Within DFT-PBEsol, La2KTe3 (P6_3/mmc, No. 194) is found to have a magnetization M of 0.00 μ_B/atom. Within DFT (r2SCAN), Zr3Hf2Si3 (P6_3/mcm, No. 193) is found to have a magnetization M of 0.00 μ_B/atom. Within hybrid DFT (HSE06), Zn2BaN2 (P-3m1, No. 164) is found to have a magnetization M of 0.00 μ_B/atom. Within DFT (r2SCAN), Au2CuTi2 (I4/mmm, No. 139) is found to have a magnetization M of 0.00 μ_B/atom. ScAlO3 (R-3) was studied in HSE06+D3, where its magnetization M equals 0.00 μ_B/atom. Ag (R-3m, No. 166) was studied in r2SCAN+rVV10, where its magnetization M equals 0.00 μ_B/atom. Na5Bi6Te12 (P-3m1) was studied in r2SCAN+rVV10, where its magnetization M equals 0.00 μ_B/atom. Within r2SCAN+rVV10, Ta2BSe2 (R-3m, No. 166) is found to have a magnetization M of 0.00 μ_B/atom. Within HSEsol, Be3CdSe4 (P2_1, No. 4) is found to have a magnetization M of 0.00 μ_B/atom. Within r2SCANh, OsTi15K16S40 (P1, No. 1) is found to have a magnetization M of 0.00 μ_B/atom. Hf7ScN10 (Pm, No. 6) was studied in DFT (r2SCAN), where its magnetization M equals 0.00 μ_B/atom. ReTl3O5 (P2_1, No. 4) was studied in DFT (r2SCAN), where its magnetization M equals 0.00 μ_B/atom. PtHfGe (P6_3mc, No. 186) was studied in r2SCANh, where its magnetization M equals 0.00 μ_B/atom. Within r2SCAN+D4, Th2AgYTe6 (C2/m, No. 12) is found to have a magnetization M of 0.00 μ_B/atom. Ni2HfGa (Fm-3m) was studied in revTPSS, where its magnetization M equals 0.00 μ_B/atom. Within revTPSS, CuPd2 (P-3m1, No. 164) is found to have a magnetization M of 0.00 μ_B/atom.